Calculated properties

diamond cubic Si in Fd-3m, interstitial Cr, in the lowest form on its migration path; HSE06 (remark: the same calculation in r2SCAN missed its lab check); defect relaxation volume in charge state +1 at E_F = E_VBM 8.9 Å3; relaxation volume (charge state +1, electron reservoir at the CBM) 6.0 Å3
wurtzite AlN in P63mc, C on N's site next to Ti on Al's site, in its lowest form at each charge; DD-r²SCAN (remark: not checked against measurements); defect relaxation volume in charge state -1 at E_F = E_VBM 9.0 Å3; relaxation volume (charge state -1, electron reservoir at the CBM) 2.0 Å3; change in formation energy per unit tensile biaxial strain in the (001) plane for charge state -1 with the Fermi level at the valence band maximum -336 meV/%; strain derivative of the defect formation energy for uniaxial stress along [100] (tensile strain positive), charge state -1, E_F at the VBM, minimum over defect orientations -136 meV/%; upper limit over orientations of the formation energy vs. tensile strain slope, uniaxial stress along [100], charge -1, Fermi energy at the valence band edge -111 meV/%
IGZO in No. 10, lithium-lithium pair (Li_Zn–Li_Zn), ordered cation distribution, stable (not metastable) configuration for each charge state; HSE06 (remark: not checked against measurements); defect relaxation volume in charge state -1 at E_F = E_VBM -4.0 Å3; relaxation volume (charge state -1, electron reservoir at the CBM) -7.7 Å3
4H-silicon carbide in No. 186, carbon vacancy defect, ground-state structure at each charge state q; r2SCAN (remark: not checked against measurements); defect relaxation volume in charge state +2 at E_F = E_VBM 0.1 Å3; relaxation volume (charge state +2, electron reservoir at the CBM) 0.9 Å3; change in formation energy per unit tensile biaxial strain in the (001) plane for charge state +2 with the Fermi level at the valence band maximum -58 meV/%; strain derivative of the defect formation energy under uniaxial tension along [100], charge state +2, Fermi level at the VBM -23 meV/%
monoclinic hafnium oxide in No. 14, iridium atom occupying a hafnium lattice site, ground-state structure at each charge state q; DD-r²SCAN (remark: not checked against measurements); defect relaxation volume in charge state -1 at E_F = E_VBM 2.3 Å3; relaxation volume (charge state -1, electron reservoir at the CBM) 1.0 Å3; change in formation energy per unit tensile biaxial strain in the (001) plane for charge state -1 with the Fermi level at the valence band maximum 27 meV/%; strain derivative of the defect formation energy under uniaxial tension along [100], charge state -1, Fermi level at the VBM -64 meV/%
θ-Al2O3 in C2/m, Mg on Al's site, in its lowest form at each charge; HSEsol (remark: not checked against measurements); defect relaxation volume in charge state +1 at E_F = E_VBM 6.9 Å3; relaxation volume (charge state +1, electron reservoir at the CBM) 14.1 Å3